Calculated properties

[r²SCAN] Cu2O [Pn-3m, cubic], interstitial H atom adjacent to a vacant O site (H_{i}–Va_{O}), charge -1 (remark: such values missed their lab check, which had only other elements): mean initial-state Cu 2p binding energy shift of 2 atoms at 1.2 Å from the defect centre, relative to the pristine crystal = -0.78 eV, mean initial-state Cu 2p binding energy shift of 2 atoms at 2.4 Å from the defect centre, relative to the pristine crystal = -0.71 eV, mean initial-state Cu 2p binding energy shift of 2 atoms at 2.7 Å from the defect centre, relative to the pristine crystal = -0.89 eV, mean initial-state Cu 2p binding energy shift of 4 atoms at 3.3 Å from the defect centre, relative to the pristine crystal = -0.40 eV